In3P2Sb [I-4m2], at 3 GPa by DFT-r2SCAN -> a-axis lattice constant 4.266 Å, lattice parameter c 18.05 Å, crystal density 5.342 g/cc, average nearest-neighbour interatomic distance 2.581 Å, shortest In–neighbor distance in the first coordination shell 2.548 Å, longest In–X distance (X = first-shell neighbor) 2.738 Å
Hf5Co [P4/mmm] by DFT-HSE06 -> bulk modulus B 120 GPa